Crystal & System & Method & Remark & Result \\
\hline
H⁺ elimination from CHFI⁺ in vacuum to yield CFI & - & ωB97M-V//ωB97X-D3(BJ) & not checked against measurements & reaction energy for dissociation at 0 K 8.71 eV \\
a-InGaZnO4 obtained at a quenching rate of 3 K ps⁻¹ & In atom (with a share of the trapped electrons; neighbours O at 2.04, 2.18, 2.23, 2.34 and 2.59 Å; nearest metal Zn at 2.65 Å; 2.31 Å from the defect) at an O vacancy (charge 0; the missing O was bonded to 1 In, 1 Ga and 2 Zn; nearest metals Zn at 1.4 Å, Zn at 1.7 Å, In at 2.3 Å, Ga at 2.7 Å and Ga at 3.1 Å) & HSE06 ΔSCF on r²SCAN geometries & not checked against measurements; a learned potential made the glass; includes a lasting rearrangement of the glass & EB(In 3d) − ⟨EB(In 3d, defect-free film)⟩ -0.67 eV \\
the aqueous cleavage of the Si-N bond of Si(NHSiH3)(NH2)2-NHSiH3 (a cluster model of silicon nitride) by H3PO4 & 3 further explicit waters, etchant at 1 mol/L, associative path & r²SCAN-D4/SMD//B3LYP-D4 & this method missed its lab check & reactant-complex free energy at 25 °C, referenced to the free reactants -14.0 kJ/mol; activation free energy from the separated reactants to the first transition state (Si–O bond formation) at 25 °C 5.3 kJ/mol; free-energy difference at 25 °C (first intermediate, an adduct, minus separated reactants) -35.1 kJ/mol; ΔG(TS2, 2 H transfers) vs. separated reactants at 25 °C -20.7 kJ/mol; relative Gibbs energy of the adduct INT2 (25 °C, separated reactants as zero) -39.8 kJ/mol; G(TS3, Si-N breaking) − ΣG(isolated reactants) at 25 °C -26.3 kJ/mol \\
Ru(0001), with a quarter layer of O in hcp hollows (2×2) & I atom (bonded to 3 Ru of the surface; one of 3 alike) of reacted SiI4 (split into ISi (on O and Ru) and 3 × I (on Ru)), coverage 0.99 per nm² & RPBE ΔSCF on r²SCAN+rVV10 geometries & not checked against measurements; other products may be lower & ΔBE(I 3d5/2) vs. I bonded to Si in SiI4(g) (adsorbate-free surface work function Φ added) -1.64 eV \\
Si0.5Ge0.5(100)-(2×1), with one H on each dimer atom & reaction Si-H* + BCl3 → Si-BCl2* + HCl (ligand exchange on a hydrogen-ended surface), 1.22 nm² cell & transition-state theory on r²SCAN+rVV10 & not checked against measurements; one random arrangement of the alloy & log10[k(300 °C)/s⁻¹], starting from the adsorbed state 0.2; log10[k(400 °C)/s⁻¹], starting from the adsorbed state 2.0 \\
substitutional Sn on the Si site in freestanding WSi2N4 monolayer & - & HSE06 & not checked against measurements & formation energy when neutral (from α-Sn and diamond-structure Si) 4.37 eV \\
C6H4N3⁻ binding to [Au(H2O)4]³⁺ in water (giving [Au(C6H5N3)(OH)(H2O)2]²⁺ + H2O) & ligand, in any protonation state: benzotriazole & r²SCAN-D4/SMD//B3LYP-D4 with 12 explicit outer waters & the same calculation in ωB97M-V/SMD missed its lab check; the method's mean absolute error on like measurements is 1.9 log units & log₁₀ K_bind (25 °C) 16.9 \\
pristine TiN(100) & full inhibitor layer of butanethiol (bound by BuSH → C4H9S* + ½ H2), supercell area 1.78 nm², surface density 5.6 molecules per nm² & r²SCAN+rVV10 & this method missed its lab check on layers' densities and losses; its electronic state is in doubt & mean reaction energy per molecule -1.43 eV; ΔEr of re-attaching the weakest-held molecule -0.97 eV \\
the reaction CH3CCH* → CH2CCH* + H* on Si-terminated IrSi(011) (axes b < a < c) & - & RPBE//rev-vdW-DF2 & - & activation energy from the adsorbed reactant 1.12 eV; saddle-point energy with respect to the gaseous reactant -0.18 eV \\
TiO2 in its rutile form & (110) film clamped to the lattice of SnO2, space group Ima2, the ideal rutile cell's axes a ≤ b, single domain at 0 K and fixed strain & PBEsol & the same calculation in r2SCAN+rVV10 missed its lab check; the cell is polar, so this may be a frozen ferroelectric's response; undoped rutile TiO2 comes out much too soft & static relative permittivity εr (lowest principal value) 37.8; middle principal value of the diagonalised static permittivity tensor 62.0; static relative permittivity εr (maximum principal value) 119 \\
HCO adsorbed on the Si-terminated NbSi2(10-12) surface & - & rev-vdW-DF2 & this method missed its lab check & ΔE_form with CH4, H2O and H2 gases as the energy reference 1.11 eV \\
an isolated pair of neutral Zn and Nb atoms & lowest electronic state found, spin-unrestricted & scalar-relativistic r²SCAN & - & S² expectation value at an internuclear distance of 1.3 Å 3.79; S² expectation value at an internuclear distance of 1.4 Å 8.76; S² expectation value at an internuclear distance of 1.5 Å 8.77; S² expectation value at an internuclear distance of 1.6 Å 8.77; S² expectation value at an internuclear distance of 1.8 Å 8.79; S² expectation value at an internuclear distance of 2 Å 8.79 \\